Calculated properties

At the DFT-r2SCAN level, rhombohedral B22P3S4 [R-3m] shows a formation energy of -0.36 eV per atom. At the DFT-HSE06 level, trigonal BaGe4O9 [P321] shows a formation energy of -1.98 eV per atom. According to DFT-r2SCAN, tetragonal MnCN2 [I-42d] has a formation energy of 0.16 eV per atom. At the DFT-HSE06 level, monoclinic Tl2Pd3Se4 [P21/c] shows a formation energy of -0.38 eV per atom. At the DFT-r2SCAN level, monoclinic Sc4Zr2SiS5 [C2/m] shows a formation energy of -1.78 eV per atom. At the DFT-r2SCAN level, monoclinic MgAs4 [P21/c] shows a formation energy of -0.30 eV per atom. Experimentally, MgAs4 (P41212) has a formation enthalpy of -126 kJ/mol (298 K). According to r2SCAN+rVV10, Zn2SnGeN4 [I-42m] has a formation energy of -0.24 eV per atom. According to DFT-r2SCAN, monoclinic CsAlSeS [P21/c] has a formation energy of -1.47 eV per atom. At the optB86b-vdW level, tetragonal AgI [P4/nmm] shows a formation energy of -0.18 eV per atom. In experiments on AgI (phase not stated), the formation enthalpy is -61.84 kJ/mol (298 K). According to DFT-HSE06, normal spinel MgAl2O4 has a formation energy of -3.10 eV per atom. When MgAl2O4 (Fd-3m) is measured, the formation enthalpy is -2300.3 kJ/mol (spinel, 298 K). At the DFT-r2SCAN level, cubic MgGaF3 [Pm-3m] shows a formation energy of -2.90 eV per atom. According to DFT-r2SCAN, triclinic Na2HgCd3Te5 [P-1] has a formation energy of -0.60 eV per atom. According to DFT-r2SCAN, rhombohedral LuZrBi2 [R-3m] has a formation energy of -0.60 eV per atom. At the r2SCAN+rVV10 level, Cd2GeTe2Se [R3m] shows a formation energy of -0.39 eV per atom. According to DFT-r2SCAN, CaNd2YSc4Te8 [C2/m] (no spin) has a formation energy of -1.46 eV per atom. At the DFT-r2SCAN level, tetragonal FeNi2Pt [P4/mmm] shows a formation energy of -0.24 eV per atom. According to DFT-HSE06, rhombohedral MnPt3O8 [R-3m] has a formation energy of -0.71 eV per atom. According to DFT-HSE06, monoclinic K2Hf3O6(O2) [P21/m] has a formation energy of -2.85 eV per atom. At the DFT-HSE06 level, orthorhombic AlSbO4 [Cmm2] shows a formation energy of -2.11 eV per atom. At the DFT-r2SCAN level, tetragonal RbTaN2 [I-42d] shows a formation energy of -1.11 eV per atom. At the DFT-r2SCAN level, orthorhombic MnRuSn [Cmcm] shows a formation energy of -0.10 eV per atom. According to DFT-r2SCAN, hexagonal SrGa2Al3TaO11 [P63mc] has a formation energy of -2.96 eV per atom. According to DFT-r2SCAN, monoclinic Th6AsS4 [C2/m] has a formation energy of -1.70 eV per atom. At the DFT-r2SCAN level, tetragonal Re2SiP2 [P-4c2] shows a formation energy of -0.29 eV per atom.